## wurtzite ZnO:Li (4.17% of cation sites) with compensating O vacancies (2.08% of O sites), stress-free, one quasi-random Zn46Li2O47 cell
DFT-PBEsol results
remark: not checked against measurements
longitudinal sound speed along c at open circuit: 6.18 km/s

## wz-GaN:Zn,Zr with 8.33% Zn and 8.33% Zr as percentages of all cation sites, (0001) film at +2% biaxial strain, one quasi-random Ga40Zn4Zr4N48 cell
DFT (LDA) results
remark: not checked against measurements
longitudinal sound speed along c at open circuit: 7.29 km/s

## Mg-doped wurtzite ZnS with Mg on 41.7% of cation sites, stress-free, one quasi-random Zn28Mg20S48 cell
DFT-HSE06 results
remark: not checked against measurements
longitudinal sound speed along c at open circuit: 6.10 km/s

## Cd-doped wurtzite ZnO with Cd on 8.33% of cation sites, (0001) film at -1% biaxial strain, one quasi-random Zn44Cd4O48 cell
r2SCAN+rVV10 results
remark: not checked against measurements
longitudinal sound speed along c at open circuit: 6.45 km/s

## wurtzite GaN with Mg on 8.33% of the cation sites and Si on 8.33% of the cation sites, (0001) film at +2% biaxial strain, one quasi-random Ga40Mg4Si4N48 cell
DFT-r2SCAN results
remark: not checked against measurements
longitudinal sound speed along c at open circuit: 7.97 km/s